DFT results

detailed balance with unit sticking on rev-vdW-DF2 predicts that Si2H6(ads) on the mixed Sc–Si termination of ScSi(010) (unit cell edges c < a < b) (remark: this method missed its lab check on binding energies) has a log10 of the desorption rate constant in s⁻¹ (200 °C) of -2.3, a log10 of the desorption rate constant in s⁻¹ (300 °C) of 1.1 and a log10 of the desorption rate constant in s⁻¹ (400 °C) of 3.5. r²SCAN+rVV10 gives Mo(CO)6 adsorbed on a full inhibitor layer of 1,2,4-triazole (bound by triazole + NH2* → C2H2N3* + NH3; 3.4 per nm²), less one molecule per cell, on amorphous Si3N4 with 4.3 NH2 and 4.3 NH per nm² (1.16 nm² cell) (remark: not checked against measurements; one patch of a glass that a learned potential made; the slab has a lower form) a molecular adsorption energy (negative if bound) of -0.72 eV. PBEsol ΔSCF on r²SCAN geometries predicts that interstitial H next to interstitial O in cubic Y2O3 (space group Ia-3) (charge -1, atom: O with 4 Y at 2.18 to 2.31 Å and 1 O at 2.65 Å, 2.7 Å from the defect) (remark: such values missed their lab check) has a core-level O 1s binding-energy shift (relative to the perfect crystal) of -0.43 eV. HSE06 on r²SCAN geometries predicts that a Zn atom (bonded to 4 O at 1.91 to 1.99 Å) in low-density a-InGaZnO4 model with ρ = 4.75 g·cm⁻³ (quenched structure 3, no defects) (remark: such values missed their lab check; a learned potential made the glass; the sign means little, as η is near 1) has a quadrupole coupling C_Q of ⁶⁷Zn of 22.4 MHz. a collision-limit estimate on ωB97M-V//PBE0-D3(BJ) predicts that the gas-phase reaction Ni(guan)2 → Ni(guan) + guan (guan: N,N'-diisopropyl-2-dimethylamidoguanidinato) (remark: not checked against measurements; a ground state's spin is unsure) has a log10 of an upper bound on the high-pressure rate constant in s⁻¹ (200 °C) of -16.9, a log10 of an upper bound on the high-pressure rate constant in s⁻¹ (300 °C) of -10.0 and a log10 of an upper bound on the high-pressure rate constant in s⁻¹ (400 °C) of -5.2. r²SCAN+rVV10 predicts that a C atom (bonded to 3 H and C; one of 4 alike) of gaseous isopropoxodimethylaluminium dimer ([AlMe2(OiPr)]2) (free molecule) has a bond length C-H of 1.09 Å and a bond length C-C of 1.52 Å. optB88-vdW//rev-vdW-DF2 predicts that MoH2Cp2 adsorbed on Mo(110) precovered with 11.4 O per nm² (1.75 nm² cell) (remark: the same calculation in rev-vdW-DF2 missed its lab check on clean surfaces; the layer has a lower arrangement that the search missed) has an adsorption energy (negative if bound) of -1.82 eV. PBEsol ΔSCF on r²SCAN geometries gives the (V_O + Zn_Al) complex in α-Al2O3 (charge +1, atom: Zn with 5 O at 1.91 to 2.10 Å, part of the defect) (remark: such values missed their lab check, which had only other elements) a core-level Zn 2p binding-energy shift (relative to Zn on Al's site at charge -1) of 1.46 eV. optB88-vdW//rev-vdW-DF2 gives Cu(111): N2H4* → 2 NH2* (remark: not checked against measurements) a reaction energy (each species adsorbed separately) of -0.95 eV. harmonic transition-state theory on rev-vdW-DF2 predicts that the elementary step WO2Br* + * → WO2* + Br* on W(110) (remark: this method missed its lab check on barriers; an earlier saddle may be higher) has a log10 of the forward rate constant in s⁻¹ (200 °C) of 8.9, a log10 of the forward rate constant in s⁻¹ (300 °C) of 9.5, a log10 of the forward rate constant in s⁻¹ (400 °C) of 9.9 and a log10 of the backward rate constant in s⁻¹ (300 °C, per site at unit coverages) of 3.8. PBE0-D3(BJ)//ωB97X-D3(BJ) predicts that gaseous SiCl2 (name: silicon dichloride) (remark: this method's mean absolute error is over its lab check's limit) has an adiabatic electron affinity of 1.30 eV. r²SCAN+rVV10//rev-vdW-DF2 predicts that CH3CH(C)NCHCNC(ads) → CH3CH(C)NCHC(ads) + CN(ads) on Ni(111) (remark: the same calculation in rev-vdW-DF2 missed its lab check) has an activation barrier from the adsorbed reactant of 0.60 eV. r2SCAN meta-GGA predicts that Er_Al in wurtzite AlN (space group #186) (charge-neutral) has a displacement of Er from the lattice site of 0.06 Å. ωB97M-V/SMD//B3LYP-D4 predicts that water-induced Ge–H bond rupture in Ge(SiH3)2(OH)–H, a cluster model for SiGe, in aqueous solution (direct mechanism in pure water, no adduct, 3 extra explicit H2O) (remark: this method missed its lab check; ωB97M-V's barriers for Ge and SiGe are far above those from measured etch rates) has a gas-phase electronic part of the Gibbs energy barrier at 25 °C of 123.7 kJ/mol, a continuum solvation part of the Gibbs energy barrier at 25 °C of 8.6 kJ/mol, a zero-point part of the Gibbs energy barrier at 25 °C of -13.8 kJ/mol, a thermal enthalpy part of the Gibbs energy barrier at 25 °C of -2.4 kJ/mol and an entropic (-TΔS) part of the Gibbs energy barrier at 25 °C of 49.5 kJ/mol. PBEsol on rescaled r²SCAN geometries predicts that a free-standing 0.43 nm thick (100) film of Mo2N (space group I41/amd) (2 atomic layers) (remark: this method missed its lab check on elements' work functions) has a work function of 4.18 eV. DFT (PBEsol) gives Mn_Ti in rock-salt TiC (remark: not checked against measurements) a relaxation volume of -3.3 Å³, a local moment on the solute of 2.0 μB, a change in the total moment from the defect of 2.4 μB, a slope of the formation energy with tensile biaxial strain in the (001) plane of 86 meV/% and a slope of the formation energy with tensile strain under uniaxial stress along [100] of 35 meV/%.